Q: What does r2SCAN give for the (111) facet of NiB [Cmcm, no. 63] (remark: on (111), nearest to B and Ni)?
A: The r²SCAN barrier height Eb for dissociative chemisorption of gaseous NH3 is 0.18 eV, the r2SCAN E_act for NH3_ads dissociation is 1.08 eV and the NH3 dissociation TS energy (r2SCAN) is 0.18 eV.

Task: estimate the r2SCAN result for PbLu5Y6O18 [Pm, no. 6].
Answer: cell volume per atom 14.6 A^3/atom

Task: estimate the r2SCAN result for the (201) facet of PrNi4Ru [Cmmm, no. 65].
Answer: surface energy γ 1.89 J/m2

Q: What does HSE06 give for Ca2GaTaO6 [P21/c]?
A: The calculated smallest valence-to-conduction band separation at the same k-point is 6.21 eV, the calculated density is 6.18 g cm⁻³ and the energy above the lowest-energy combination of other phases is 0 meV/atom.